Q: What does DFT-r2SCAN give for eta-Hf3N2 [R-3m]?
A: The average volume per atom is 13.9 Å³ per atom.

Task: estimate the DFT-PBEsol result for orthorhombic ordered Cd0.25Zn0.75S [Amm2] (-1.6% biaxial strain in the (001) plane).
Answer: lowest Γ-point phonon frequency excluding acoustic modes (imaginary reported as negative) 45.85 cm-1, mean clamped-ion dielectric constant 6.206 and long-wavelength index of refraction (isotropic average) 2.491

Q: What does DFT-PBEsol give for tetragonal Li2ZnGeTe4 [I-42m]?
A: The bulk modulus K is 31 GPa.

Q: What does DFT-r2SCAN give for Sc4MoAl3 [I4/mmm]?
A: The average DOS within approximately ±0.2 eV of the Fermi level is 0.438 states/eV per atom.